Calculated properties

According to r²SCAN+rVV10, CsNaAg2Po2 (P-3m1) has a mean Bader charge (Cs) of 0.73 e, a mean Bader charge (Na) of 0.83 e, a mean Bader charge (Ag) of -0.06 e and a mean Bader charge (Po) of -0.72 e.

According to r2SCAN, monoclinic AlNi8B2 (#12) has an electrons per atom (filled shells, Ni 3d) of 8.8, a band centre from the Fermi level (filled shells, Ni 3d) of -2.00 eV, an electrons per atom (filled shells, Al 3p) of 2.5, a band centre from the Fermi level (filled shells, Al 3p) of -3.91 eV, an electrons per atom (filled shells, B 2p) of 2.8 and a band centre from the Fermi level (filled shells, B 2p) of -4.64 eV.

According to r²SCAN+rVV10, monoclinic C6H5IO (#14) has a formation energy of 0.1 eV per atom.

According to r2SCAN, tetragonal Al4Co5Si (#123) has an absorption of a small sphere in water (400 to 700 nm) of 18 μm²/μm³ and an absorption of a small sphere in water (700 to 1350 nm) of 8.7 μm²/μm³.

According to r2SCAN, monoclinic Sr3LaC2N4F5 (#8) has an elastic constant (C46) of 0.5 GPa.

At the r²SCAN+rVV10 level, triclinic C22H28N2O6 (#2) shows an electron effective mass of 23.00 electron masses.

According to r2SCAN, monoclinic PdNiLa3 (#12) has an electrons per atom (filled shells, Pd 4d) of 9.2 and a band centre from the Fermi level (filled shells, Pd 4d) of -3.35 eV.

At the r²SCAN+rVV10 shifted to the HSE06 gap level, triclinic C9H11Cl3N2O3 (#2) shows a refractive index at long wavelengths of 1.68, an electronic permittivity of 2.83, a refractive index at 589 nm of 1.71, a birefringence at long wavelengths of 0.201, a birefringence at 589 nm of 0.219 and a Abbe number of 36.